## monoclinic HfO2 (P21/c), S on O's site next to W on Hf's site, charge +1, spin 1/2, on the O site with 4 Hf at a mean 2.20 Å, about C1 symmetry, nucleus: Hf with 7 O at 2.05 to 2.24 Å, 3.42 Å from the atom with the most spin
PBEsol on HSE06 geometries results
remark: hardly checked against measurements for such a metal; the isotropic part lacks core polarization
¹⁷⁷Hf Fermi contact hyperfine interaction: 26.8 MHz
¹⁷⁷Hf anisotropic hyperfine parameter b (A∥ = a + 2b): 1.01 MHz